Crystal, Case, Theory, Remark, Result
nitrided SiO2 layer on the basal faces of 4H-SiC, O atom (bonded to 1 C at 1.43 Å and 1 Si at 1.62 Å with an angle of 137°; 2.6 Å from the defect's centre; 0.6 Å into the amorphous SiO2 from the interface at the C face (000-1) of 4H-SiC) at interstitial H (charge +1; 0.1 Å into the amorphous SiO2 from the interface at the C face (000-1) of 4H-SiC) in a stack, HSE06 ΔSCF, atoms' shifts narrowly missed their lab check; one small model of the interface, defect-induced shift in the O 1s binding energy of the same atom 0.60 eV
bilayer of a-HfO2 on top of a-InGaZn4O7, O atom (bonded to 3 Zn at 1.97 to 2.06 Å and 1 In at 2.07 Å; 4.4 Å from the defect's centre; 2.8 Å into the amorphous InGaZn4O7 from the interface) at an O vacancy (charge +2; 0.6 Å into the amorphous InGaZn4O7 from the interface) in a stack, r2SCAN ΔSCF on HSE06 geometries, atoms' shifts narrowly missed their lab check; one small model of the interface; includes a wider rearrangement of the stack, defect-induced shift in the O 1s binding energy of the same atom 0.80 eV
"amorphous multicomponent oxide with In, Ga and Zn cations in a mole ratio of 2:1:2", "O atom (neighbours Ga at 1.80 Å (which has 4 O), Ga at 1.89 Å (3 O), Zn at 1.95 Å (5 O); 3.0 Å from the defect) at an O vacancy with one H 3.2 Å away (charge -1; as H on metal; the missing O was bonded to 1 In, 1 Ga and 2 Zn; the metals nearest to the vacant site are Ga at 1.5 Å, In at 1.9 Å, Zn at 2.2 Å, In at 3.0 Å and In at 3.6 Å)", r2SCAN ΔSCF, "not checked against measurements; a learned potential made the glass; metals trap two of the electrons, and in HSE06 such forms are almost never as stable as charge +1; without the cell's charged background, about 0.2 eV higher per unit of positive charge", ΔE_B(O 1s) with respect to the pristine-film O average -0.10 eV
bilayer of a-Al2O3 on top of a-InGa3Zn2O8, O atom (bonded to 3 Al at 1.77 to 2.01 Å; 4.1 Å from the defect's centre; 4.1 Å into the amorphous Al2O3 from the other interface) at an O vacancy (charge +2; 5.2 Å into the amorphous Al2O3 from the interface) in a stack, r2SCAN ΔSCF on HSE06 geometries, atoms' shifts narrowly missed their lab check; one small model of the interface, O 1s binding energy shift relative to the average inside the defect-free amorphous Al2O3 0.48 eV
bilayer of a-Al2O3 on top of a-In3GaZn2O8, O atom (bonded to 2 Ga at 1.89 Å and 1 In at 2.15 Å; 4.5 Å from the defect's centre; 1.1 Å into the amorphous In3GaZn2O8 from the interface) at an O vacancy (charge +2; 1.1 Å into the amorphous In3GaZn2O8 from the interface) in a stack, HSE06 ΔSCF, atoms' shifts narrowly missed their lab check; one small model of the interface; includes a wider rearrangement of the stack; not converged with the cell's size, O 1s binding energy shift relative to the average inside the defect-free amorphous In3GaZn2O8 1.06 eV
pristine hexagonal La2O3(0001), "surface O atom (bonded to 4 La; 1.1 Å below the adsorbate-free surface's top heavy atom) beside reacted EtSH (split into C2H5S (on La) and H (on O)), coverage 0.83 per nm²", r2SCAN ΔSCF on r2SCAN+rVV10 geometries, "its lab check passed, but had no case like this; the substrate's O line converged slowly; other products may be lower; a little less sure, as it converged slowly", O 1s relative binding energy (substrate line set to zero) -0.30 eV; final-state contribution to the O 1s core-level shift relative to the substrate peak 0.03 eV
clean m-HfO2(-111), "O atom (in C9H21O3Ti; bonded to C and Ti, and to Hf of the surface; one of 2 alike) of the adsorbed product of the step Ti(OiPr)4 → Ti(OiPr)3* + OiPr*, coverage 0.76 per nm²", PBEsol ΔSCF on r2SCAN+rVV10 geometries, not checked against measurements; the product may have lower forms, oxygen 1s core-level binding-energy shift relative to O bonded to C and Ti in gaseous Ti(OiPr)4 0.56 eV
"amorphous multicomponent oxide with In, Ga and Zn cations in a mole ratio of 4:1:1", "O atom (neighbours Zn at 1.91 Å (which has 4 O), In at 2.06 Å (5 O), In at 2.19 Å (4 O); 3.68 Å from the defect) at an O vacancy holding one H (charge -1; as H on metal; the missing O was bonded to 3 In and 1 Zn; nearest metals In at 1.9 Å, Zn at 2.2 Å, In at 2.3 Å, In at 2.5 Å and Ga at 3.2 Å)", HSE06 ΔSCF on r2SCAN geometries, "not checked against measurements; a learned potential made the glass; it may ionize in a larger cell; metals trap two of the electrons, and in HSE06 such forms are almost never as stable as charge +1; without the cell's charged background, about 0.2 eV higher per unit of positive charge", ΔE_B(O 1s) with respect to the pristine-film O average -1.01 eV
clean Co(0001), "O atom (in CO; bonded to C) of the adsorbed product of the step Mo(CO)6 → Mo(CO)5* + CO*, coverage 1.19 per nm²", PBEsol ΔSCF on r2SCAN+rVV10 geometries, not checked against measurements; the product may have lower forms, "core-level shift (CLS) of O 1s, after addition of the surface's pre-adsorption work function, with respect to O bound to C in the free hexacarbonylmolybdenum(0) molecule -3.94 eV"
amorphous In-Ga oxide (In:Ga = 1:2), "O atom (neighbours Ga at 1.88 Å (which has 4 O), Ga at 1.88 Å (5 O), In at 2.20 Å (5 O); 2.26 Å from the defect) at an O vacancy (charge +2; the missing O was bonded to 2 In and 2 Ga; nearest metals In at 2.0 Å, Ga at 2.3 Å, Ga at 2.4 Å, In at 2.5 Å and In at 3.5 Å)", HSE06 ΔSCF on r2SCAN geometries, "not checked against measurements; a learned potential made the glass; without the cell's charged background, about 0.2 eV higher per unit of positive charge", ΔE_B(O 1s) with respect to the pristine-film O average 0.20 eV
HfO2/SiO2 on Si(110), O atom (bonded to 2 Si at 1.67 to 1.71 Å with an angle of 121°; 2.6 Å from the defect's centre; 0.9 Å into the amorphous SiO2 from the Si/SiO2 interface at the channel's upper face) at an O vacancy (charge 0; 2.2 Å into the amorphous SiO2 from the SiO2/HfO2 interface nearest the channel's upper face) in a stack, PBEsol ΔSCF on HSE06 geometries, atoms' shifts narrowly missed their lab check; one small model of the interface, "defect-induced shift in the O 1s binding energy of the same atom -0.60 eV; initial-state contribution to the O 1s core-level shift relative to the same atom without the defect -0.36 eV; O 1s ΔBE, final-state part (with defect minus without, same atom) -0.24 eV"
amorphous Ga-Zn oxide (Ga:Zn = 5:1), "O atom (of a hydroxyl; neighbours Ga at 1.90 Å (which has 4 O), Ga at 1.90 Å (4 O); H at 0.969 Å; 0.97 Å from the defect) at interstitial H (charge +1; as a hydroxyl; nearest metals Ga at 2.5 Å, Ga at 2.5 Å, Ga at 2.8 Å, Zn at 3.1 Å and Zn at 3.3 Å)", HSE06 ΔSCF on r2SCAN geometries, "a learned potential made the glass; without the cell's charged background, about 0.2 eV higher per unit of positive charge", ΔE_B(O 1s) with respect to the pristine-film O average 2.14 eV